First-principles data

r2SCAN+rVV10 gives an isolated Ni adatom at the A-type step (square microfacet) of Mg(0001) (remark: the adatom is metastable, as it's lower once it enters or rearranges the surface) a d(Mg)_min at the bottom of the step of 2.42 Å and a Hirshfeld local magnetic moment magnitude at the bottom of the step of 0.00 μ_B.
r2SCAN+rVV10 predicts that a shorted Ga0.67Sc0.33N thin-film capacitor (wurtzite structure, (0001) orientation) with WN(0001) electrodes terminated by tungsten (8 cation planes, zigzag-chain ordered alloy of the minority cation, NiAs-type WN clamped to the film's in-plane lattice parameter, single-domain film) (remark: not checked against measurements) has an avg. out-of-plane polar cation–anion offset (bulk) of 0.58 Å.